With r2SCAN+rVV10, we obtain for the reaction Ru(tmm)(CO)3 → C7H5O3Ru* + H* (by C-H scission, on the surface's metal atoms; Ru(tmm)(CO)3 = tricarbonyl(trimethylenemethane)ruthenium) on W(110), with half a layer of O in threefold hollows (2×1) (1.13 nm² cell) (remark: this method missed its lab check on barriers; a structure isn't fully relaxed; the saddle may be that of another motion) a transition-state energy (relative to the separated reactants) of 0.01 eV.